Computed values

Crystal; System; Theory; Remark; Result
interstitial H in amorphous Ga-Zn oxide (Ga:Zn = 1:5); mean over samples; DD-PBE0; "a learned potential made the glass; not checked against measurements"; level depth E_C − ε(+1/-1) with each charge at its own most stable site (charge -1 limited to the hydride form) -0.11 eV
N on O's site in amorphous InGaZnO4 of low density (4.75 g/cm³); at an O site originally bonded to Ga at 1.82 Å, In at 2.07 Å, In at 2.17 Å; DD-PBE0; "a learned potential made the glass; not checked against measurements, and a related check on crystals missed; one site in one model"; "(+1/-1) charge transition level below the CBM 1.71 eV; (+1/-1) charge transition level above the VBM 2.56 eV"
an adatom of C on free-standing monolayer h-BN; -; rev-vdW-DF2; "the conduction band edge is a weakly bound state; such values missed their lab check"; "(+1/0) charge transition level below the CBM 4.24 eV; (0/-1) charge transition level below the CBM 1.84 eV; (-1/-2) charge transition level below the CBM -0.32 eV"
interstitial O2 molecule in amorphous In-Ga-Zn oxide (In:Ga:Zn = 2:1:1); site by a void, relaxed structure for q = 0: triplet O2, r(O–Zn) = 2.49 Å at one end, no O–metal bond at the other; HSE06; "a learned potential made the glass; not checked against measurements, and a related check on crystals missed; one site in one model"; "(0/-2) charge transition level below the CBM 0.41 eV; (0/-1) charge transition level below the CBM 0.61 eV; (-1/-2) charge transition level below the CBM 0.22 eV"
O at an interstitial site in amorphous In-Zn oxide (In:Zn = 1:1 at. ratio); at a site where it rests at charge 0 as a peroxide ion, with O bonded to Zn at 2.04 Å, In at 2.19 Å, In at 2.21 Å, and O bonded to Zn at 2.16 Å, In at 2.23 Å; r2SCAN; "a learned potential made the glass; not checked against measurements, and a related check on crystals missed; a single hole may be bound too weakly; one site in one model; in a larger cell the conduction band may take its electrons"; "(-1/-2) charge transition level below the CBM 0.36 eV; (-1/-2) charge transition level above the VBM 0.52 eV"
O at an interstitial site in amorphous In-Ga-Zn oxide (In:Ga:Zn = 4:1:1 at. ratio); peroxide dumbbell when relaxed at charge 0, O–In bonds of 2.15/2.37 Å at one end and 2.15/2.28/2.38 Å at the other; DD-PBE0; "a learned potential made the glass; not checked against measurements, and a related check on crystals missed; a single hole may be bound too weakly; one site in one model"; "(0/-1) charge transition level below the CBM 0.26 eV; (-1/-2) charge transition level below the CBM 1.24 eV; (0/-1) charge transition level above the VBM 2.68 eV; (-1/-2) charge transition level above the VBM 1.69 eV"
O-site N dopant in amorphous InGaZnO (In/Ga/Zn = 2/1/3); average over sites; HSE06; "a learned potential made the glass; not checked against measurements, and a related check on crystals missed; the RPA puts such levels lower in energy"; (+1/-1) charge transition level below the CBM 0.59 eV
interstitial H in amorphous In-Ga oxide (In:Ga = 2:1); 180-atom sample no. 1; HSE06 (relaxed in HSE06); "a learned potential made the glass; not checked against measurements; the RPA puts such levels lower in energy"; "level depth E_C − ε(+1/-1) with each charge at its own most stable site (charge -1 limited to the hydride form) -1.18 eV; +1/-1 transition level depth below the conduction band edge, from the global-minimum site of each charge state -0.74 eV"